removal of one chlorine atom from an isolated NiHCl molecule to leave NiH; B2GP-PLYP-D3(BJ)//ωB97X-D3(BJ) (remark: not checked against measurements; spin-contaminated); bond cleavage energy at 0 K: 3.77 eV
the gas-phase dissociation Si(NEt2)(OMe)2 → Si(OMe)2 + NEt2; r2SCAN-D4//ωB97X-D3(BJ) (remark: not checked against measurements); bond cleavage energy at 0 K: 1.95 eV
removal of one chlorine atom from an isolated SiHF2Cl molecule to leave SiHF2; r2SCAN-D4//ωB97X-D3(BJ) (remark: not checked against measurements); bond cleavage energy at 0 K: 4.91 eV
removal of one chlorine atom from an isolated SiHClBrI molecule to leave SiHBrI; r2SCAN-D4//ωB97X-D3(BJ) (remark: not checked against measurements); bond cleavage energy at 0 K: 4.41 eV
removal of one oxygen atom from an isolated GeO(OH)2 molecule to leave Ge(OH)2; B2GP-PLYP-D3(BJ)//ωB97X-D3(BJ) (remark: not checked against measurements); bond cleavage energy at 0 K: 3.50 eV
gas-phase dissociation PtCp(OH) → Pt(OH) + Cp; r2SCAN-D4//ωB97X-D3(BJ) (remark: not checked against measurements); bond cleavage energy at 0 K: 3.41 eV
gas-phase dissociation ZnCl2(thf) → ZnCl(thf) + Cl, thf: tetrahydrofuran; ωB97M-V//ωB97X-D3(BJ) (remark: not checked against measurements); bond cleavage energy at 0 K: 4.67 eV
removal of one oxygen atom from an isolated AsOBr2 molecule to leave AsBr2; CCSD(T)//ωB97X-D3(BJ) (remark: not checked against measurements); bond cleavage energy at 0 K: 3.37 eV
gas-phase dissociation AlCl2(dmp) → AlCl(dmp) + Cl, dmp: 3-dimethylaminopropyl; ωB97M-V//ωB97X-D3(BJ) (remark: not checked against measurements); bond cleavage energy at 0 K: 5.55 eV
removal of one oxygen atom from an isolated SiOCl2 molecule to leave SiCl2; ωB97M-V//ωB97X-D3(BJ) (remark: not checked against measurements); bond cleavage energy at 0 K: 5.35 eV
gas-phase dissociation TaCl4(NHMe) → TaCl4 + NHMe; ωB97M-V//ωB97X-D3(BJ) (remark: not checked against measurements); bond cleavage energy at 0 K: 3.36 eV
the gas-phase dissociation TiOF → TiO + F; ωB97M-V//ωB97X-D3(BJ) (remark: not checked against measurements); bond cleavage energy at 0 K: 5.94 eV
gas-phase dissociation Zn(OH)(dmap) → Zn(OH) + dmap, dmap: 1-dimethylamino-2-propoxo; ωB97M-V//ωB97X-D3(BJ) (remark: not checked against measurements); bond cleavage energy at 0 K: 4.24 eV
removal of one oxygen atom from an isolated V(O)H3 molecule to leave VH3; r2SCAN-D4//ωB97X-D3(BJ) (remark: not checked against measurements); bond cleavage energy at 0 K: 6.59 eV
the gas-phase dissociation HfOBr2 → HfBr2 + O; PBE0-D3(BJ)//ωB97X-D3(BJ) (remark: not checked against measurements); bond cleavage energy at 0 K: 7.23 eV
gas-phase dissociation MeOH → CH2OH + H, parent molecule: methanol; ωB97M-V//ωB97X-D3(BJ) (remark: not checked against measurements); bond cleavage energy at 0 K: 4.04 eV